Computed values

HSE gives a neutral In-on-Te antisite (site 4 of 6) in a sheet of BiIn₂SbTe₆ (20-atom cell) (remark: doubtful) a vacuum work function of 4.9 eV.

EAM (force field) gives Co5Ag3 (space group Imm2) a B0 of 155 GPa.